Computed values

Q: What does HSE06+D3(BJ)//r²SCAN+rVV10 give for a 4-atom Pd cluster on bare Si(100), with buckled dimers (p(2×2)) (lowest form found, unreacted with the surface) (remark: the same calculation in r2SCAN+rVV10 missed its lab check; rests on an intact structure that is metastable against reacting with the surface; the flat form isn't level)?
A: The binding energy per atom against free atoms (positive if bound) is 3.95 eV and the energy to split into adsorbed clusters of 2 and 2 atoms is 0.63 eV.